[LAK on r²SCAN geometries] amorphous In-Ga mixed oxide with a molar In-to-Ga ratio of 2:1, O atom (bonded to 3 In and 1 Ga; 2.95 Å from the defect) at an O vacancy with one H 2.8 Å away (charge -1; as H on metal; the missing O was bonded to 2 In and 2 Ga; the metals nearest to the vacant site are In at 1.8 Å, Ga at 1.9 Å, In at 2.2 Å, Ga at 2.5 Å and Ga at 3.6 Å) (remark: such values missed their lab check; a learned potential made the glass; metals trap two of the electrons, and in HSE06 such forms are almost never as stable as charge +1; includes a lasting rearrangement of the glass): ¹⁷O NMR quadrupolar coupling parameter C_Q = 1.51 MHz
[LAK on r²SCAN geometries] amorphous In-Ga mixed oxide with a molar In-to-Ga ratio of 1:5, O atom (bonded to 3 Ga; 2.44 Å from the defect) at interstitial H (charge -1; as a hydroxyl; nearest metals Ga at 2.4 Å, Ga at 2.5 Å, In at 2.6 Å, Ga at 3.0 Å and Ga at 3.1 Å) (remark: such values missed their lab check; a learned potential made the glass; metals trap two of the electrons, and in HSE06 such forms are almost never as stable as charge +1): ¹⁷O NMR quadrupolar coupling parameter C_Q = 5.90 MHz
[LAK on r²SCAN geometries] amorphous Ga-Zn mixed oxide with a molar Ga-to-Zn ratio of 1:1, O atom (bonded to 1 Ga and 2 Zn; 3.40 Å from the defect) (the lower in coupling of 2 such) at an O vacancy holding one H (charge -1; as H on metal; the missing O was bonded to 1 Ga and 3 Zn; nearest metals Zn at 1.7 Å, Ga at 1.7 Å, Zn at 1.8 Å, Zn at 2.1 Å and Zn at 3.7 Å) (remark: such values missed their lab check; a learned potential made the glass; it may ionize in a larger cell; metals trap two of the electrons): ¹⁷O NMR quadrupolar coupling parameter C_Q = 4.55 MHz
[LAK on r²SCAN geometries] amorphous Ga2O3, O atom (bonded to 3 Ga at 1.86 to 1.93 Å) (the 2nd highest in coupling of 3 such), defect-free, quenched sample 5 (remark: such values missed their lab check; a learned potential made the glass): ¹⁷O NMR quadrupolar coupling parameter C_Q = 5.03 MHz
[LAK on r²SCAN geometries] non-crystalline In–Ga–Zn oxide with [In]:[Ga]:[Zn] = 1:3:6, O atom (bonded to 2 Ga and 1 Zn at 1.85 to 2.13 Å), defect-free, quenched sample 5 (remark: such values missed their lab check; a learned potential made the glass): ¹⁷O NMR quadrupolar coupling parameter C_Q = 4.50 MHz
[HSE06 on r²SCAN geometries] non-crystalline In–Ga–Zn oxide with [In]:[Ga]:[Zn] = 3:2:1, O atom (bonded to 2 In and 1 Ga; 2.90 Å from the defect) at an O vacancy holding two H (charge 0; as two H on metals; the missing O was bonded to 1 In and 2 Ga; nearest metals Ga at 2.1 Å, In at 2.1 Å, Ga at 2.4 Å, Ga at 3.2 Å and In at 3.7 Å) (remark: such values missed their lab check; a learned potential made the glass): ¹⁷O NMR quadrupolar coupling parameter C_Q = 4.06 MHz
[HSE06 on r²SCAN geometries] amorphous In-Zn oxide (In:Zn = 1:2), O atom (bonded to 4 Zn; 2.82 Å from the defect) (the higher in coupling of 2 such) at interstitial H (charge -1; as H on metal; nearest metals Zn at 1.8 Å, In at 2.0 Å, Zn at 2.8 Å, Zn at 3.0 Å and In at 3.0 Å) (remark: such values missed their lab check; a learned potential made the glass; usually not the lowest form at this charge): ¹⁷O NMR quadrupolar coupling parameter C_Q = 2.19 MHz
[HSE06 on r²SCAN geometries] amorphous In-Ga mixed oxide with a molar In-to-Ga ratio of 1:2, O atom (bonded to 1 In and 2 Ga; 3.01 Å from the defect) at an O vacancy (charge +2; the missing O was bonded to 1 In and 2 Ga; nearest metals Ga at 2.1 Å, Ga at 2.2 Å, In at 2.9 Å, In at 3.3 Å and Ga at 3.4 Å) (remark: such values missed their lab check; a learned potential made the glass): ¹⁷O NMR quadrupolar coupling parameter C_Q = 4.96 MHz
[r²SCAN] amorphous In-Ga-Zn oxide (In:Ga:Zn = 4:1:1), O atom (bonded to 3 In and 1 Zn; 2.80 Å from the defect) at interstitial H (charge -1; as a hydroxyl; nearest metals Zn at 2.4 Å, In at 2.5 Å, Zn at 2.7 Å, In at 2.8 Å and In at 3.0 Å) (remark: such values missed their lab check; a learned potential made the glass; it may ionize in a larger cell; metals trap two of the electrons, and in HSE06 such forms are almost never as stable as charge +1): ¹⁷O NMR quadrupolar coupling parameter C_Q = 3.67 MHz, quadrupolar asymmetry parameter ηQ = 0.17
[LAK on r²SCAN geometries] non-crystalline In–Ga–Zn oxide with [In]:[Ga]:[Zn] = 1:4:1, O atom (bonded to 1 Ga and 2 Zn; to 2 Ga and 2 Zn without the defect; 2.79 Å from the defect) at interstitial H (charge -1; as a hydroxyl; nearest metals Ga at 2.3 Å, Ga at 2.5 Å, Ga at 2.5 Å, Ga at 2.9 Å and In at 3.3 Å) (remark: such values missed their lab check; a learned potential made the glass; metals trap two of the electrons, and in HSE06 such forms are almost never as stable as charge +1; includes a lasting rearrangement of the glass): ¹⁷O NMR quadrupolar coupling parameter C_Q = 4.59 MHz
[r²SCAN] amorphous In-Ga mixed oxide with a molar In-to-Ga ratio of 1:1, O atom (bonded to 3 In; 2.45 Å from the defect) at an O vacancy (charge +2; the missing O was bonded to 3 In and 1 Ga; nearest metals In at 2.4 Å, In at 2.4 Å, Ga at 2.5 Å, In at 2.6 Å and Ga at 3.1 Å) (remark: such values missed their lab check; a learned potential made the glass; includes a lasting rearrangement of the glass): ¹⁷O NMR quadrupolar coupling parameter C_Q = 4.07 MHz, quadrupolar asymmetry parameter ηQ = 0.43
[LAK on r²SCAN geometries] non-crystalline In–Ga–Zn oxide with [In]:[Ga]:[Zn] = 2:3:1, O atom (bonded to 1 In and 3 Ga; 3.67 Å from the defect) at interstitial H (charge -1; as a hydroxyl; nearest metals Ga at 2.3 Å, In at 2.7 Å, In at 2.8 Å, In at 3.1 Å and Ga at 3.2 Å) (remark: such values missed their lab check; a learned potential made the glass; it may ionize in a larger cell; metals trap two of the electrons, and in HSE06 such forms are almost never as stable as charge +1): ¹⁷O NMR quadrupolar coupling parameter C_Q = 3.16 MHz
[LAK on r²SCAN geometries] non-crystalline In–Ga–Zn oxide with [In]:[Ga]:[Zn] = 1:2:1, O atom (bonded to 2 Ga and 1 Zn; to 2 Ga and 2 Zn without the defect; 2.91 Å from the defect) at an O vacancy with one H 3.3 Å away (charge -1; as H on metal; the missing O was bonded to 2 Ga and 1 Zn; the metals nearest to the vacant site are In at 1.5 Å, Ga at 1.8 Å, Zn at 2.1 Å, In at 3.2 Å and Ga at 3.3 Å) (remark: such values missed their lab check; a learned potential made the glass; metals trap two of the electrons, and in HSE06 such forms are almost never as stable as charge +1): ¹⁷O NMR quadrupolar coupling parameter C_Q = 4.97 MHz
[HSE06 on r²SCAN geometries] amorphous In-Zn mixed oxide with a molar In-to-Zn ratio of 2:1, O atom (of a hydroxyl; neighbours In at 2.07 Å (which has 5 O), In at 2.15 Å (6 O); H at 0.989 Å; 0.99 Å from the defect) at interstitial H (charge +1; as a hydroxyl; nearest metals Zn at 2.4 Å, In at 2.6 Å, In at 2.7 Å, In at 2.7 Å and Zn at 3.0 Å) (remark: such values missed their lab check; a learned potential made the glass; includes a lasting rearrangement of the glass; the sign means little, as η is near 1): ¹⁷O NMR quadrupolar coupling parameter C_Q = 6.28 MHz, quadrupolar asymmetry parameter ηQ = 0.79
[LAK on r²SCAN geometries] amorphous In-Ga-Zn oxide (In:Ga:Zn = 5:1:3), O atom (bonded to 4 In at 2.11 to 2.14 Å), defect-free, quenched sample 6 (remark: such values missed their lab check; a learned potential made the glass): ¹⁷O NMR quadrupolar coupling parameter C_Q = 1.67 MHz
[HSE06 on r²SCAN geometries] low-density a-InGaZnO4 (ρ = 5.53 g/cm³), O atom (bonded to 2 In and 1 Ga; to 3 In and 1 Ga without the defect; 2.91 Å from the defect) at an O vacancy with one H 2.6 Å away (charge -1; as H on metal; the missing O was bonded to 2 In and 1 Zn; the metals nearest to the vacant site are In at 1.5 Å, In at 1.9 Å, Zn at 3.3 Å, Zn at 3.4 Å and Zn at 3.5 Å) (remark: such values missed their lab check; a learned potential made the glass; the structure isn't a minimum in HSE06; metals trap two of the electrons, and in HSE06 such forms are almost never as stable as charge +1): ¹⁷O NMR quadrupolar coupling parameter C_Q = 4.94 MHz